Calculated properties

## Al$_{3}$CoSn$_{2}$Zr$_{3}$ (P-62m)
HSEsol results
net moment: 0.17 μB per atom